Computed values

DFT-r2SCAN gives Ce<sub>2</sub>Zn<sub>5</sub>Sn [No. 63] a saturation magnetization of 0.15 T and a Fermi-level spin polarization of 31 %.
DFT-HSE06 predicts that CaSeBr [No. 12] has a calculated band gap E<sub>g</sub> of 1.79 eV.
r2SCAN+rVV10 gives BiSn5Se7 [Cmcm] a cell volume per atom of 26.9 Å3/atom.
DFT-r2SCAN predicts that YRhGe [No. 62] has an absorption cross section per particle volume (C<sub>abs</sub>/V) for a small sphere immersed in water, 400 to 700 nm of 15 μm²/μm³ and an absorption cross section per particle volume (C<sub>abs</sub>/V) for a small sphere immersed in water, 700 to 1350 nm of 6.8 μm²/μm³.